{"compound": "the reaction HCOO* → HCO* + O* on Ir(211)", "method": "rev-vdW-DF2", "remark": "not checked against measurements", "reaction energy (each species adsorbed separately) [eV]": 0.02}
{"compound": "OH-terminated amorphous SiO2 (4.1 OH nm⁻²)", "system": "reaction C6H15OSi* + H* → C6H16OSi at a full inhibitor layer of butyl(dimethylamino)dimethylsilane (bound by SiMe2(nBu)(NMe2) + H* → SiC6H15* + C2H7N; 2.1 per nm²), 1.45 nm² of surface per supercell", "method": "HSE06-D3(BJ)//r2SCAN+rVV10", "remark": "r2SCAN+rVV10 missed its lab check on layers' densities and losses; one patch of a glass that a learned potential made; the slab has a lower form", "reaction energy (to the adsorbed products) [eV]": 1.96, "reaction energy (to the separated products) [eV]": 3.00, "desorption energy of the gaseous product [eV]": 1.05}
{"compound": "CH2NH2* → CH2* + NH2* on Co(0001)", "method": "rev-vdW-DF2", "remark": "not checked against measurements", "reaction energy (each species adsorbed separately) [eV]": -0.16}
{"compound": "reaction Al(acac)* → Al* + acac* on Al/Rh-terminated RhAl(110)", "system": "acac: acetylacetonate", "method": "optB88-vdW//rev-vdW-DF2", "remark": "this method puts whole depositions too far uphill", "reaction energy (each species adsorbed separately) [eV]": 1.56}
{"compound": "bare TiSi2(001) in the C54 phase", "system": "reaction Hf(NMe2)4 → C8H23HfN4* + H* (by C-H scission; Hf(NMe2)4 = tetrakis(dimethylamido)hafnium) at a full inhibitor layer of butanethiol (bound by BuSH → C4H9S* + H*; 5.1 per nm²), less one molecule per cell,, 1.57 nm² of surface per supercell", "method": "r2SCAN+rVV10", "remark": "not checked against measurements; a product has no bond to the surface, and might desorb; the slab has a lower form", "reaction energy (from the separated reactants to the adsorbed products) [eV]": 0.92}
{"compound": "the reaction Si2H6* + F* → SiH3SiH2* + HF* on Si-terminated tetragonal WSi2(112)", "method": "rev-vdW-DF2", "remark": "not checked against measurements", "reaction energy (each species adsorbed separately) [eV]": 0.83}
{"compound": "OH-terminated amorphous Al2O3 (7.2 OH nm⁻²)", "system": "reaction [C2H3O2]* + Ru(tmm)(CO)3 → [C2H3O2]Ru(tmm)(CO)2* + CO (Ru(tmm)(CO)3 = tricarbonyl(trimethylenemethane)ruthenium) at a full inhibitor layer of acetic acid (bound by AcOH + OH* → C2H3O2* + H2O; 5.4 per nm²), less one molecule per cell,, 1.11 nm² of surface per supercell", "method": "optB88-vdW//r2SCAN+rVV10", "remark": "not checked against measurements; one patch of a glass that a learned potential made; the reference layer relaxed to a lower form; the slab has a lower form", "reaction energy (from the separated reactants to the adsorbed products) [eV]": 0.42, "reaction energy (from the separated reactants to the separated products) [eV]": 0.72}
{"compound": "reaction Al(CH3)2Cl2(a) → Al(CH3)2Cl(a) + Cl(a) on Al-terminated γ-TiAl(110)", "method": "optB88-vdW//rev-vdW-DF2", "remark": "this method puts whole depositions too far uphill", "reaction energy (each species adsorbed separately) [eV]": 0.11}